We ran LAK on r²SCAN geometries on an O atom (bonded to 4 In; 3.49 Å from the defect) at interstitial H (charge -1; as a hydroxyl; nearest metals Zn at 2.4 Å, Zn at 2.6 Å, In at 2.7 Å, In at 2.8 Å and In at 2.8 Å) in a-InZnO (In:Zn = 2:1) (remark: such values missed their lab check; a learned potential made the glass; it may ionize in a larger cell; metals trap two of the electrons, and in HSE06 such forms are almost never as stable as charge +1) and found that its electric quadrupole coupling constant C_Q of the O-17 nucleus is 1.77 MHz.
When an O atom (bonded to 1 Ga and 3 Zn; 3.25 Å from the defect) at interstitial H (charge -1; as H on metal; nearest metals Zn at 1.7 Å, Zn at 1.7 Å, Zn at 3.1 Å, Zn at 3.1 Å and Zn at 3.3 Å) in In-Ga-Zn oxide (amorphous, 1:3:6 metal atomic ratio) is calculated with HSE06 on r²SCAN geometries (remark: such values missed their lab check; a learned potential made the glass; usually not the lowest form at this charge), the electric quadrupole coupling constant C_Q of the O-17 nucleus is 3.42 MHz.
When an O atom (bonded to 4 In; 3.66 Å from the defect) at an O vacancy holding two H (charge +2; as one H on metal and a hydroxyl; the missing O was bonded to 4 In; nearest metals In at 2.2 Å, In at 2.2 Å, In at 2.2 Å, In at 2.7 Å and In at 3.8 Å) in a-InGaO (In:Ga = 3:1) is calculated with r2SCAN (remark: such values missed their lab check; a learned potential made the glass; the sign means little, as η is near 1), the electric quadrupole coupling constant C_Q of the O-17 nucleus is 1.66 MHz and the ηQ is 0.95.
When an O atom (bonded to 1 In, 1 Ga and 1 Zn; 2.18 Å from the defect) at interstitial H (charge +1; as a hydroxyl; nearest metals Zn at 2.3 Å, Zn at 2.5 Å, Zn at 2.8 Å, Ga at 3.1 Å and Zn at 3.1 Å) in In-Ga-Zn oxide (amorphous, 3:1:2 metal atomic ratio) is calculated with r2SCAN (remark: such values missed their lab check; a learned potential made the glass), the electric quadrupole coupling constant C_Q of the O-17 nucleus is 4.33 MHz and the ηQ is 0.39.
When an O atom (bonded to 3 In; 3.03 Å from the defect) at an O vacancy holding one H (charge +1; as H on metal; the missing O was bonded to 4 In; nearest metals In at 2.0 Å, In at 2.2 Å, In at 2.3 Å, In at 2.6 Å and In at 3.6 Å) in a-InGaO (In:Ga = 2:1) is calculated with r2SCAN (remark: such values missed their lab check; a learned potential made the glass), the electric quadrupole coupling constant C_Q of the O-17 nucleus is 5.43 MHz and the ηQ is 0.53.
When an O atom (bonded to 2 In and 2 Ga; 3.11 Å from the defect) at an O vacancy (charge +2; the missing O was bonded to 1 In, 2 Ga and 1 Zn; nearest metals Zn at 2.4 Å, Ga at 2.5 Å, In at 2.8 Å, Ga at 2.9 Å and Ga at 3.5 Å) in In-Ga-Zn oxide (amorphous, 3:2:1 metal atomic ratio) is calculated with HSE06 on r²SCAN geometries (remark: such values missed their lab check; a learned potential made the glass), the electric quadrupole coupling constant C_Q of the O-17 nucleus is 3.26 MHz.
We ran LAK on r²SCAN geometries on an O atom (bonded to 1 In and 3 Zn; 2.93 Å from the defect) at an O vacancy holding one H (charge +1; as H on metal; the missing O was bonded to 2 In and 1 Zn; nearest metals Zn at 1.8 Å, In at 2.0 Å, In at 2.3 Å, In at 3.2 Å and Zn at 3.5 Å) in a-InZnO (In:Zn = 1:2) (remark: such values missed their lab check; a learned potential made the glass; the sign means little, as η is near 1) and found that its electric quadrupole coupling constant C_Q of the O-17 nucleus is -2.17 MHz.
We ran LAK on r²SCAN geometries on an O atom (bonded to 3 In and 1 Zn at 1.99 to 2.29 Å) in In-Ga-Zn oxide (amorphous, 2:1:3 metal atomic ratio) (defect-free quenched configuration #4) (remark: such values missed their lab check; a learned potential made the glass) and found that its electric quadrupole coupling constant C_Q of the O-17 nucleus is 2.44 MHz.
We ran r2SCAN on an O atom (bonded to 4 Zn; 3.72 Å from the defect) at an O vacancy with one H 2.2 Å away (charge -1; as H on metal; the missing O was bonded to 1 In and 3 Zn; the metals nearest to the vacant site are Zn at 1.6 Å, In at 1.9 Å, Zn at 2.1 Å, Zn at 2.2 Å and Zn at 3.2 Å) in a-InZnO (In:Zn = 1:3) (remark: such values missed their lab check; a learned potential made the glass; the structure isn't a minimum in HSE06; it may ionize in a larger cell; metals trap two of the electrons, and in HSE06 such forms are almost never as stable as charge +1) and found that its electric quadrupole coupling constant C_Q of the O-17 nucleus is 1.34 MHz and its ηQ is 0.82.
We ran r²SCAN with semicore states on an O atom (bonded to 2 Ga and 1 Zn at 1.81 to 1.95 Å) (the higher in coupling of 2 such) in a-GaZnO (Ga:Zn = 1:1) (defect-free quenched configuration #4) (remark: such values missed their lab check; a learned potential made the glass) and found that its electric quadrupole coupling constant C_Q of the O-17 nucleus is 5.22 MHz.
We ran r²SCAN with semicore states on an O atom (bonded to 4 Ga at 1.91 to 2.11 Å) in Ga₂O₃ with an amorphous structure (defect-free quenched configuration #7) (remark: such values missed their lab check; a learned potential made the glass) and found that its electric quadrupole coupling constant C_Q of the O-17 nucleus is 2.15 MHz.
We ran LAK on r²SCAN geometries on an O atom (bonded to 1 In and 2 Ga; 3.10 Å from the defect) at an O vacancy holding one H (charge -1; as H on metal; the missing O was bonded to 1 In and 2 Ga; nearest metals Ga at 1.4 Å, Ga at 1.6 Å, In at 2.4 Å, Ga at 2.9 Å and Ga at 3.4 Å) in a-InGaO (In:Ga = 1:5) (remark: such values missed their lab check; a learned potential made the glass; metals trap two of the electrons, and in HSE06 such forms are almost never as stable as charge +1) and found that its electric quadrupole coupling constant C_Q of the O-17 nucleus is 5.94 MHz.
We ran r2SCAN on an O atom (bonded to 4 In; 2.73 Å from the defect) at an O vacancy (charge +2; the missing O was bonded to 4 In; nearest metals In at 2.4 Å, In at 2.4 Å, In at 2.5 Å, In at 2.6 Å and Zn at 3.7 Å) in amorphous In-Zn oxide (In:Zn = 5:1) (remark: such values missed their lab check; a learned potential made the glass) and found that its electric quadrupole coupling constant C_Q of the O-17 nucleus is -2.32 MHz and its ηQ is 0.83.
We ran HSE06 on r²SCAN geometries on an O atom (bonded to 1 In and 2 Ga; to 2 In and 2 Ga without the defect; 2.82 Å from the defect) at an O vacancy holding two H (charge +2; as one H on metal and a hydroxyl; the missing O was bonded to 1 In and 2 Ga; nearest metals Ga at 1.8 Å, In at 2.2 Å, Ga at 2.5 Å, Ga at 3.4 Å and Ga at 3.8 Å) in amorphous In-Ga-Zn oxide (In:Ga:Zn = 2:3:1) (remark: such values missed their lab check; a learned potential made the glass; the sign means little, as η is near 1) and found that its electric quadrupole coupling constant C_Q of the O-17 nucleus is 5.35 MHz.
We ran HSE06 on r²SCAN geometries on an O atom (bonded to 2 Ga and 1 Zn; 3.23 Å from the defect) at an O vacancy (charge +2; the missing O was bonded to 3 Ga; nearest metals Ga at 1.7 Å, Ga at 2.4 Å, Ga at 2.7 Å, Ga at 2.9 Å and Ga at 3.2 Å) in a-GaZnO (Ga:Zn = 5:1) (remark: such values missed their lab check; a learned potential made the glass) and found that its electric quadrupole coupling constant C_Q of the O-17 nucleus is 5.48 MHz.
We ran LAK on r²SCAN geometries on an O atom (bonded to 4 In at 2.11 to 2.27 Å) (the lower in coupling of 2 such) in a-InZnO (In:Zn = 1:1) (defect-free quenched configuration #6) (remark: such values missed their lab check; a learned potential made the glass) and found that its electric quadrupole coupling constant C_Q of the O-17 nucleus is -2.02 MHz.
We ran r2SCAN on an O atom (bonded to 1 Ga and 3 Zn; 2.78 Å from the defect) at interstitial H (charge -1; as a hydroxyl; nearest metals Zn at 2.5 Å, Zn at 2.7 Å, Zn at 2.8 Å, Zn at 2.8 Å and Ga at 3.0 Å) in In-Ga-Zn oxide (amorphous, 1:1:4 metal atomic ratio) (remark: such values missed their lab check; a learned potential made the glass; metals trap two of the electrons, and in HSE06 such forms are almost never as stable as charge +1) and found that its electric quadrupole coupling constant C_Q of the O-17 nucleus is 3.46 MHz and its ηQ is 0.89.
When an O atom (bonded to 1 In, 1 Ga and 2 Zn at 1.83 to 2.16 Å) in In-Ga-Zn oxide (amorphous, 1:3:2 metal atomic ratio) (defect-free quenched configuration #6) is calculated with LAK on r²SCAN geometries (remark: such values missed their lab check; a learned potential made the glass), the electric quadrupole coupling constant C_Q of the O-17 nucleus is -2.15 MHz.
When an O atom (bonded to 2 Ga and 1 Zn; to 1 In, 2 Ga and 1 Zn without the defect; 3.11 Å from the defect) at an O vacancy with one H 4.2 Å away (charge -1; as H on metal; the missing O was bonded to 2 In and 1 Zn; the metals nearest to the vacant site are In at 1.6 Å, In at 1.8 Å, Zn at 2.2 Å, Zn at 2.6 Å and In at 3.4 Å) in amorphous InGaZnO₄ with a low mass density of 5.24 g cm⁻³ is calculated with HSE06 on r²SCAN geometries (remark: such values missed their lab check; a learned potential made the glass; metals trap two of the electrons, and in HSE06 such forms are almost never as stable as charge +1), the electric quadrupole coupling constant C_Q of the O-17 nucleus is 4.49 MHz.
We ran r2SCAN on an O atom (bonded to 3 In; 3.56 Å from the defect) at interstitial H (charge +1; as a hydroxyl; nearest metals Zn at 2.3 Å, Zn at 2.5 Å, In at 2.6 Å, In at 2.8 Å and In at 2.8 Å) in amorphous In-Ga-Zn oxide (In:Ga:Zn = 3:1:1) (remark: such values missed their lab check; a learned potential made the glass; includes a lasting rearrangement of the glass) and found that its electric quadrupole coupling constant C_Q of the O-17 nucleus is 5.00 MHz and its ηQ is 0.40.
When an O atom (bonded to 1 In and 2 Ga; 3.73 Å from the defect) at an O vacancy (charge 0; the missing O was bonded to 1 In and 2 Ga; nearest metals In at 1.5 Å, Ga at 1.8 Å, Ga at 2.5 Å, Ga at 3.0 Å and Ga at 3.6 Å) in amorphous In-Ga oxide (In:Ga = 1:1) is calculated with LAK on r²SCAN geometries (remark: such values missed their lab check; a learned potential made the glass), the electric quadrupole coupling constant C_Q of the O-17 nucleus is 4.22 MHz.
When an O atom (bonded to 3 Ga; 2.69 Å from the defect) at an O vacancy holding one H (charge -1; as H on metal; the missing O was bonded to 1 In and 2 Ga; nearest metals In at 1.7 Å, Ga at 1.9 Å, Ga at 1.9 Å, Ga at 3.2 Å and Ga at 3.6 Å) in In-Ga-Zn oxide (amorphous, 1:4:1 metal atomic ratio) is calculated with HSE06 on r²SCAN geometries (remark: such values missed their lab check; a learned potential made the glass; metals trap two of the electrons, and in HSE06 such forms are almost never as stable as charge +1), the electric quadrupole coupling constant C_Q of the O-17 nucleus is 5.95 MHz.
We ran r²SCAN with semicore states on an O atom (bonded to 4 Zn at 1.91 to 2.07 Å) in a-GaZnO (Ga:Zn = 1:5) (defect-free quenched configuration #4) (remark: such values missed their lab check; a learned potential made the glass) and found that its electric quadrupole coupling constant C_Q of the O-17 nucleus is -2.13 MHz.
When an O atom (bonded to 3 In; 2.82 Å from the defect) at interstitial H (charge -1; as a hydroxyl; nearest metals In at 2.5 Å, In at 2.5 Å, Zn at 2.5 Å, In at 2.8 Å and In at 3.0 Å) in In-Ga-Zn oxide (amorphous, 4:1:1 metal atomic ratio) is calculated with r2SCAN (remark: such values missed their lab check; a learned potential made the glass; metals trap two of the electrons, and in HSE06 such forms are almost never as stable as charge +1; includes a lasting rearrangement of the glass), the electric quadrupole coupling constant C_Q of the O-17 nucleus is 5.48 MHz and the ηQ is 0.33.
When an O atom (bonded to 1 In and 2 Ga; 2.91 Å from the defect) at an O vacancy (charge +2; the missing O was bonded to 2 Ga and 2 Zn; nearest metals Ga at 2.1 Å, Zn at 2.2 Å, Zn at 2.5 Å, Ga at 2.6 Å and Ga at 3.4 Å) in In-Ga-Zn oxide (amorphous, 1:2:1 metal atomic ratio) is calculated with HSE06 on r²SCAN geometries (remark: such values missed their lab check; a learned potential made the glass), the electric quadrupole coupling constant C_Q of the O-17 nucleus is 5.15 MHz.
We ran HSE06 on r²SCAN geometries on an O atom (bonded to 1 In and 2 Ga; 2.42 Å from the defect) at an O vacancy with one H 4.3 Å away (charge +1; as H on metal; the missing O was bonded to 1 In and 2 Ga; the metals nearest to the vacant site are Ga at 1.9 Å, In at 2.0 Å, Ga at 2.3 Å, In at 2.9 Å and Ga at 3.5 Å) in a-InGaO (In:Ga = 1:2) (remark: such values missed their lab check; a learned potential made the glass) and found that its electric quadrupole coupling constant C_Q of the O-17 nucleus is 6.01 MHz.
We ran r²SCAN with semicore states on an O atom (bonded to 1 Ga and 3 Zn at 1.89 to 2.14 Å) in a-GaZnO (Ga:Zn = 2:1) (defect-free quenched configuration #4) (remark: such values missed their lab check; a learned potential made the glass) and found that its electric quadrupole coupling constant C_Q of the O-17 nucleus is 2.81 MHz.
When an O atom (bonded to 4 In; 3.86 Å from the defect) at interstitial H (charge +1; as a hydroxyl; nearest metals In at 2.5 Å, Ga at 2.5 Å, Zn at 2.9 Å, In at 2.9 Å and In at 3.1 Å) in In-Ga-Zn oxide (amorphous, 5:1:3 metal atomic ratio) is calculated with LAK on r²SCAN geometries (remark: such values missed their lab check; a learned potential made the glass; includes a lasting rearrangement of the glass), the electric quadrupole coupling constant C_Q of the O-17 nucleus is 1.06 MHz.
When an O atom (bonded to 4 Zn; 3.19 Å from the defect) at an O vacancy (charge +2; the missing O was bonded to 4 Zn; nearest metals Zn at 2.2 Å, Zn at 2.2 Å, Zn at 2.3 Å, Zn at 2.6 Å and In at 2.9 Å) in a-InZnO (In:Zn = 1:5) is calculated with HSE06 on r²SCAN geometries (remark: such values missed their lab check; a learned potential made the glass), the electric quadrupole coupling constant C_Q of the O-17 nucleus is 4.78 MHz.
We ran r2SCAN on an O atom (bonded to 3 In; 2.82 Å from the defect) at interstitial H (charge -1; as a hydroxyl; nearest metals In at 2.5 Å, In at 2.6 Å, In at 2.8 Å, In at 2.8 Å and In at 3.0 Å) in In₂O₃ with an amorphous structure (remark: such values missed their lab check; a learned potential made the glass; it may ionize in a larger cell; metals trap two of the electrons, and in HSE06 such forms are almost never as stable as charge +1; includes a lasting rearrangement of the glass) and found that its electric quadrupole coupling constant C_Q of the O-17 nucleus is 3.46 MHz and its ηQ is 0.21.
When an O atom (bonded to 2 In and 1 Ga; 3.98 Å from the defect) at an O vacancy (charge 0; the missing O was bonded to 2 In and 2 Zn; nearest metals Zn at 1.8 Å, In at 1.9 Å, Zn at 2.1 Å, In at 2.4 Å and Ga at 3.4 Å) in amorphous In-Ga-Zn oxide (In:Ga:Zn = 4:2:3) is calculated with r2SCAN (remark: such values missed their lab check; a learned potential made the glass), the electric quadrupole coupling constant C_Q of the O-17 nucleus is 4.89 MHz and the ηQ is 0.34.
When an O atom (of a hydroxyl; neighbours In at 2.30 Å (which has 6 O), In at 2.31 Å (6 O); H at 0.975 Å; 0.98 Å from the defect) at interstitial H (charge -1; as a hydroxyl; nearest metals In at 2.7 Å, In at 2.8 Å, Zn at 2.9 Å, In at 3.2 Å and In at 3.3 Å) in amorphous In-Ga-Zn oxide (In:Ga:Zn = 10:1:1) is calculated with r2SCAN (remark: such values missed their lab check; a learned potential made the glass; it may ionize in a larger cell; metals trap two of the electrons, and in HSE06 such forms are almost never as stable as charge +1; the sign means little, as η is near 1), the electric quadrupole coupling constant C_Q of the O-17 nucleus is -6.40 MHz and the ηQ is 0.93.